First-principles data

a tunnelling model on r2SCAN (unrelaxed) gives B for Si in plane 3 (site 1, with 4 Si as neighbours) at a contact of amorphous Ti0.50Si0.50 on Si, sample 11 a log10 of the contact resistivity in Ω cm² of -9.14.